We ran DFT-HSE06 on Sr2MgH6 [P-3m1] and found that its theoretical VBM–CBM gap is 3.7 eV.
When Ti4Ag [I4/mmm] is calculated with EAM (force field), the B_0 is 98 GPa.
When Cu2Sn [Pnma] is calculated with PET-OMAD-S (machine-learned potential), the average volume per atom is 16 Å³/atom.
We ran PET-MAD-S 1.6 (machine-learned potential) on ordered CuIn0.5Al0.5STe0.5Se0.5 [P1, no. 1] (2 + 2 superlattice) and found that its average volume per atom is 23 Å³/atom.
We ran DFT-PBEsol on Yb2PdPtSb2 [Pmn21, no. 31] (2 + 2 superlattice) and found that its average volume per atom is 23 Å³/atom.
We ran TM on InAu3Sb [Pmmn] and found that its electronic density of states near the Fermi level (within about 0.4 eV) is 0.391 states/eV per atom.
When MgIrRuCoC [Pmmm, no. 47] (1 + 1 superlattice) is calculated with MACE-MPA-0 (machine-learned potential), the average volume per atom is 12 Å³/atom.
When PbZr3 [I4/mmm, no. 139] is calculated with PET-MAD-S 1.6 (machine-learned potential), the E_form is -0.2 eV per atom.